rev-vdW-DF2 gives substitutional Rh at a top-layer Si site of the Si/Ti-terminated TiSi(210) surface (axes b < c < a) a signed vertical distance of Rh above the clean slab's top atoms of 0.14 angstrom, an off-site relaxation distance of rhodium of 0.14 angstrom, a d_min(Rh–Si) of 2.47 angstrom, a d_min(Rh–Ti) of 2.49 angstrom, an atoms-in-molecules (AIM) charge of rhodium of -1.26 e and a largest atomic displacement in the host lattice of 0.10 angstrom.